Computed values

Formula & Symmetry & System & Method & Remark & Result \\
\hline
Al$_{2}$Te$_{2}$ClBr & Cm & neutral V$_\text{Al}$ center (next to 1 Br), 36-atom supercell, elemental reference states & rVV10 & doubtful & energy of formation 3.06 eV \\
Ag$_{2}$GeSTe$_{2}$ & Cmc2$_{1}$ & (010) facet, 10.9 Å thin film & HSE12s & - & CBM depth below vacuum 4.40 eV \\